First-principles data

According to r2SCAN, RuIrO4 in I4_1md has a magnitude of the spin contribution to the ruthenium magnetic moment in the presence of SOC of 0.65 Bohr magnetons.